## reaction tmm* + O* → CH2C(CH)CH2* + OH* on Ru(10-15), tmm: trimethylenemethane
harmonic transition-state theory on r²SCAN+rVV10//rev-vdW-DF2 results
remark: the same calculation in rev-vdW-DF2 missed its lab check on barriers
log10 of the forward rate constant in s⁻¹ (200 °C, per site at unit coverages): -3.0
log10 of the forward rate constant in s⁻¹ (300 °C, per site at unit coverages): -0.1
log10 of the forward rate constant in s⁻¹ (400 °C, per site at unit coverages): 1.9
log10 of the backward rate constant in s⁻¹ (300 °C, per site at unit coverages): -1.2

## the reaction SiFCH3* → SiCH3* + F* on Si-terminated tetragonal MoSi2(112)
harmonic transition-state theory on RPBE//rev-vdW-DF2 results
log10 of the forward rate constant in s⁻¹ (200 °C): 5.4
log10 of the forward rate constant in s⁻¹ (300 °C): 6.7
log10 of the forward rate constant in s⁻¹ (400 °C): 7.6

## surface reaction RhF$_5$(ads) + AlH$_3$F(ads) → RhHF$_5$(ads) + AlH$_2$F(ads) on Al/Rh-terminated RhAl(110)
harmonic transition-state theory on rev-vdW-DF2 results
remark: this method missed its lab check on barriers; only an estimate, as no saddle converged; further bonds break past the saddle
log10 of the forward rate constant in s⁻¹ (200 °C, per site at unit coverages): -3.0
log10 of the forward rate constant in s⁻¹ (300 °C, per site at unit coverages): -0.4
log10 of the forward rate constant in s⁻¹ (400 °C, per site at unit coverages): 1.5

## decomposition of surface-bound CH$_3$CH(CH)NCHCNC(CH$_2$)CH$_2$ to surface-bound CH$_3$CH(C)NCHCNC(CH$_2$)CH$_2$ and hydrogen adatom on Ni(111)
harmonic transition-state theory on RPBE//rev-vdW-DF2 results
log10 of the forward rate constant in s⁻¹ (200 °C): 8.1
log10 of the forward rate constant in s⁻¹ (300 °C): 9.0
log10 of the forward rate constant in s⁻¹ (400 °C): 9.6
log10 of the backward rate constant in s⁻¹ (300 °C, per site at unit coverages): 7.0

## splitting of an adsorbed C$_2$H$_4$ molecule into 2 CH$_2$ adspecies on N/Ti-terminated TiN(100)
harmonic transition-state theory on rev-vdW-DF2 results
remark: this method missed its lab check on barriers
log10 of the forward rate constant in s⁻¹ (200 °C): -15.4
log10 of the forward rate constant in s⁻¹ (300 °C): -10.6
log10 of the forward rate constant in s⁻¹ (400 °C): -7.2
log10 of the backward rate constant in s⁻¹ (300 °C, per site at unit coverages): 6.4
log10 of the reaction probability per collision from the gas (300 °C): -22.5

## surface reaction CH$_3$C(ads) + O(ads) → CH$_2$C(ads) + OH(ads) on Co(0001)
harmonic transition-state theory on r²SCAN+rVV10//rev-vdW-DF2 results
remark: the same calculation in rev-vdW-DF2 missed its lab check on barriers
log10 of the forward rate constant in s⁻¹ (200 °C, per site at unit coverages): 1.7
log10 of the forward rate constant in s⁻¹ (300 °C, per site at unit coverages): 3.6
log10 of the forward rate constant in s⁻¹ (400 °C, per site at unit coverages): 4.9
log10 of the backward rate constant in s⁻¹ (300 °C, per site at unit coverages): 5.3

## decomposition of surface-bound MoF$_4$ to surface-bound MoF$_3$ and fluorine adatom on Mo(321)
harmonic transition-state theory on optB88-vdW//rev-vdW-DF2 results
remark: the same calculation in rev-vdW-DF2 missed its lab check on barriers
log10 of the forward rate constant in s⁻¹ (200 °C): 11.6
log10 of the forward rate constant in s⁻¹ (300 °C): 11.9
log10 of the forward rate constant in s⁻¹ (400 °C): 12.0
log10 of the backward rate constant in s⁻¹ (300 °C, per site at unit coverages): 5.6

## the reaction TiCpCl3* + Al(CH3)2Cl* → TiCpCl2* + Al(CH3)2Cl2* on Al-terminated Al3Ti(110)
harmonic transition-state theory on rev-vdW-DF2 results
remark: this method missed its lab check on barriers; an adsorbate has partly split; only an estimate, as no saddle converged
log10 of the forward rate constant in s⁻¹ (200 °C, per site at unit coverages): 11.6
log10 of the forward rate constant in s⁻¹ (300 °C, per site at unit coverages): 11.4
log10 of the forward rate constant in s⁻¹ (400 °C, per site at unit coverages): 11.3

## bond-breaking step that turns adsorbed CH$_3$N(CH$_3$)CH$_2$CH$_2$NCH$_3$ into adsorbed CH$_3$NCH$_2$CHN(CH$_3$)CH$_3$ plus hydrogen adatom on Ni/Si-terminated NiSi(111)
harmonic transition-state theory on rev-vdW-DF2 results
remark: this method missed its lab check on barriers
log10 of the forward rate constant in s⁻¹ (200 °C): 0.6
log10 of the forward rate constant in s⁻¹ (300 °C): 2.7
log10 of the forward rate constant in s⁻¹ (400 °C): 4.2
log10 of the backward rate constant in s⁻¹ (300 °C, per site at unit coverages): -1.6

## formation of CH$_2$C* and H* from CH$_2$CH* on the Mo/N-terminated β-Mo$_2$N(001) slab
harmonic transition-state theory on rev-vdW-DF2 results
remark: this method missed its lab check on barriers
log10 of the forward rate constant in s⁻¹ (200 °C): 12.1
log10 of the forward rate constant in s⁻¹ (300 °C): 12.2
log10 of the forward rate constant in s⁻¹ (400 °C): 12.3
log10 of the backward rate constant in s⁻¹ (300 °C, per site at unit coverages): 6.6

## reaction Ir(MeCp)(cod)* → Ir(MeCp)* + cod* on Ir(211), cod: 1,5-cyclooctadiene
harmonic transition-state theory on RPBE//rev-vdW-DF2 results
remark: DFT didn't follow the whole path; an earlier saddle may be higher
log10 of the forward rate constant in s⁻¹ (200 °C): 4.9
log10 of the forward rate constant in s⁻¹ (300 °C): 6.4
log10 of the forward rate constant in s⁻¹ (400 °C): 7.5
log10 of the backward rate constant in s⁻¹ (300 °C, per site at unit coverages): -12.6
log10 of the reaction probability per collision from the gas (300 °C): -3.2

## CO$_2$* → CO* + O* on Rh(211) with 15.0 × 10¹⁴ O atoms/cm² present beforehand, in-plane cell area 1.07 nm²
harmonic transition-state theory on rev-vdW-DF2 results
remark: this method missed its lab check on clean surfaces' barriers; the surface itself rearranges; the barrier may be too high, as the path starts above the reactants' lowest state; the layer rearranges into a higher form than its reference, and a lower one may exist; the search may have missed a lower arrangement of the layer
log10 of the forward rate constant in s⁻¹ (200 °C): -15.6
log10 of the forward rate constant in s⁻¹ (300 °C): -11.1
log10 of the forward rate constant in s⁻¹ (400 °C): -7.9

## reaction Al(CH3CH(CH2)CH3)2(Cp)* → Al(CH3CH(CH2)CH3)(Cp)* + CH3CH(CH2)CH3* on Al-terminated RuAl(100)
harmonic transition-state theory on RPBE//rev-vdW-DF2 results
remark: the reactant is unbound in this method, so this means little
log10 of the forward rate constant in s⁻¹ (200 °C): 5.5
log10 of the forward rate constant in s⁻¹ (300 °C): 6.7
log10 of the forward rate constant in s⁻¹ (400 °C): 7.6

## reaction Ta(N(CH3)2)3(NH3)* → Ta(HN(CH3)2)(N(CH3)2)2(NH2)* on N-terminated ε-TaN(10-11)
harmonic transition-state theory on optB88-vdW//rev-vdW-DF2 results
remark: the same calculation in rev-vdW-DF2 missed its lab check on barriers
log10 of the forward rate constant in s⁻¹ (200 °C): 5.6
log10 of the forward rate constant in s⁻¹ (300 °C): 6.9
log10 of the forward rate constant in s⁻¹ (400 °C): 7.8
log10 of the backward rate constant in s⁻¹ (300 °C): 5.4

## loss of one Cl atom from adsorbed SiHCl$_2$ to the surface, forming SiHCl* and Cl*, on Si-terminated WSi$_2$(112) in the tetragonal phase
harmonic transition-state theory on optB88-vdW//rev-vdW-DF2 results
remark: the same calculation in rev-vdW-DF2 missed its lab check on barriers; the surface itself rearranges
log10 of the forward rate constant in s⁻¹ (200 °C): 6.0
log10 of the forward rate constant in s⁻¹ (300 °C): 7.1
log10 of the forward rate constant in s⁻¹ (400 °C): 7.9
log10 of the backward rate constant in s⁻¹ (300 °C, per site at unit coverages): 4.1

## reaction SiH2SiH2* → 2 SiH2* on Si-terminated C49-TiSi2(021) (axes a < c < b)
harmonic transition-state theory on RPBE//rev-vdW-DF2 results
remark: the saddle has no imaginary mode on a rigid slab; an earlier saddle may be higher
log10 of the forward rate constant in s⁻¹ (200 °C): 4.9
log10 of the forward rate constant in s⁻¹ (300 °C): 6.3
log10 of the forward rate constant in s⁻¹ (400 °C): 7.3
log10 of the backward rate constant in s⁻¹ (300 °C, per site at unit coverages): 10.7

## the reaction cyclo[C(CH2CH3)(SiI)CHCHCHCH]* → cyclo[C(CH2CH3)(Si)CHCHCHCH]* + I* on Si-terminated IrSi(011) (axes b < a < c)
harmonic transition-state theory on r²SCAN+rVV10//rev-vdW-DF2 results
remark: the same calculation in rev-vdW-DF2 missed its lab check on barriers; the saddle has no imaginary mode on a rigid slab
log10 of the forward rate constant in s⁻¹ (200 °C): 10.2
log10 of the forward rate constant in s⁻¹ (300 °C): 10.5
log10 of the forward rate constant in s⁻¹ (400 °C): 10.8
log10 of the backward rate constant in s⁻¹ (300 °C, per site at unit coverages): 11.9

## cyclo[C(O)CHCHCHCHCHCHCH]* + O* → cyclo[C(O)CCHCHCHCHCHCH]* + OH* on Cu(111)
harmonic transition-state theory on r²SCAN+rVV10//rev-vdW-DF2 results
remark: the same calculation in rev-vdW-DF2 missed its lab check on barriers
log10 of the forward rate constant in s⁻¹ (200 °C, per site at unit coverages): 0.9
log10 of the forward rate constant in s⁻¹ (300 °C, per site at unit coverages): 3.1
log10 of the forward rate constant in s⁻¹ (400 °C, per site at unit coverages): 4.6
log10 of the backward rate constant in s⁻¹ (300 °C, per site at unit coverages): 4.9

## Al–N(CH$_3$)$_2$ bond scission in Al(N(CH$_3$)$_2$)2I* yielding Al(N(CH$_3$)$_2$)I* and N(CH$_3$)$_2$* on the Al/Sc-terminated Al$_3$Sc(111) slab
harmonic transition-state theory on RPBE//rev-vdW-DF2 results
log10 of the forward rate constant in s⁻¹ (200 °C): 6.0
log10 of the forward rate constant in s⁻¹ (300 °C): 7.2
log10 of the forward rate constant in s⁻¹ (400 °C): 8.1
log10 of the backward rate constant in s⁻¹ (300 °C, per site at unit coverages): 5.3
log10 of the reaction probability per collision from the gas (300 °C): -8.2

## elementary step CHNH$_2$* → NH$_2$* + CH* on CoAl(110) with mixed Al/Co termination
harmonic transition-state theory on RPBE//rev-vdW-DF2 results
log10 of the forward rate constant in s⁻¹ (200 °C): 9.2
log10 of the forward rate constant in s⁻¹ (300 °C): 10.0
log10 of the forward rate constant in s⁻¹ (400 °C): 10.6
log10 of the backward rate constant in s⁻¹ (300 °C, per site at unit coverages): 3.8

## the reaction AlH3Cl* → AlH3* + Cl* on Al-terminated Al3Ta(110)
harmonic transition-state theory on r²SCAN+rVV10//rev-vdW-DF2 results
remark: the same calculation in rev-vdW-DF2 missed its lab check on barriers
log10 of the forward rate constant in s⁻¹ (200 °C): 11.5
log10 of the forward rate constant in s⁻¹ (300 °C): 11.8
log10 of the forward rate constant in s⁻¹ (400 °C): 12.0
log10 of the backward rate constant in s⁻¹ (300 °C, per site at unit coverages): 11.4

## CH$_2$C(CH$_2$)NH$_2$* → CH$_2$C(CH$_2$)NH* + H* step on the Ni-terminated δ-Ni$_2$Si(100) slab (axes b < a < c)
harmonic transition-state theory on rev-vdW-DF2 results
remark: this method missed its lab check on barriers
log10 of the forward rate constant in s⁻¹ (200 °C): 1.4
log10 of the forward rate constant in s⁻¹ (300 °C): 3.5
log10 of the forward rate constant in s⁻¹ (400 °C): 5.0
log10 of the backward rate constant in s⁻¹ (300 °C, per site at unit coverages): 6.5

## the reaction cyclo[CH(SiCl2)CHCHCHCH]* → (Cp)* + SiCl2* on Co/Si-terminated CoSi(100)
harmonic transition-state theory on optB88-vdW//rev-vdW-DF2 results
remark: the same calculation in rev-vdW-DF2 missed its lab check on barriers
log10 of the forward rate constant in s⁻¹ (200 °C): 6.8
log10 of the forward rate constant in s⁻¹ (300 °C): 8.0
log10 of the forward rate constant in s⁻¹ (400 °C): 8.8
log10 of the backward rate constant in s⁻¹ (300 °C, per site at unit coverages): 10.4

## reaction Mo(N(CH3)2)2* + H* → Mo(N(CH3)2)* + HN(CH3)2* on Si-terminated Mo5Si3(110)
harmonic transition-state theory on optB88-vdW//rev-vdW-DF2 results
remark: the same calculation in rev-vdW-DF2 missed its lab check on barriers; the saddle is only one stage's, and another may be higher; DFT didn't follow the whole path
log10 of the forward rate constant in s⁻¹ (200 °C, per site at unit coverages): 2.7
log10 of the forward rate constant in s⁻¹ (300 °C, per site at unit coverages): 4.6
log10 of the forward rate constant in s⁻¹ (400 °C, per site at unit coverages): 6.0
log10 of the backward rate constant in s⁻¹ (300 °C, per site at unit coverages): 7.6